Calculated properties

Q: What does SevenNet-l3i5 (machine-learned potential) give for Y6Mg3ZnGa2 (space group Cm, monoclinic)?
A: The bulk elastic modulus is 52 GPa.

Task: estimate the r²SCAN result for Mg15Rh3CuHg2 (space group C2/m, monoclinic).
Answer: bulk elastic modulus 59 GPa